First-principles data

- sodium magnesium manganese bromide NaMgMnBr5 (C2/c, No. 15): r²SCAN+U+rVV10 absolute value of the nuclear quadrupole coupling constant of magnesium 3.00 MHz, highest NQR transition frequency for Mg 0.799 MHz, main component V_zz of the EFG tensor at Mn 1.52 ×10²¹ V/m², EFG asymmetry parameter η at the Mn site 0.45, absolute value of the nuclear quadrupole coupling constant of manganese 12.1 MHz, highest NQR transition frequency for Mn 3.51 MHz
- mercury plutonium oxide HgPu2O2 (I4/mmm, No. 139): r2SCAN average Hg Bader charge -0.97 e, average Pu Bader charge 1.81 e, average O Bader charge -1.33 e
- SrZn3In (I4mm): r2SCAN bulk modulus B_0 53 GPa
- rubidium manganese plutonium bromide RbMnPuBr6 (P-31c, No. 163): r²SCAN+U+rVV10 formation energy -1.7 eV atom⁻¹